Computed values

- LiVO2(TeO3) (P2_12_12_1): DFT-r2SCAN (remark: without LO-TO splitting) highest-frequency Γ mode without LO–TO splitting 956 1/cm
- CsFeF4 (P4/nmm): r2SCAN+U (remark: has imaginary modes; without LO-TO splitting) highest-frequency Γ mode without LO–TO splitting 588 1/cm
- stannite Cu2CoSiS4: DFT-r2SCAN (remark: without LO-TO splitting) highest-frequency Γ mode without LO–TO splitting 488 1/cm
- D0a MoNi3: DFT-r2SCAN (remark: without LO-TO splitting) highest-frequency Γ mode without LO–TO splitting 275 1/cm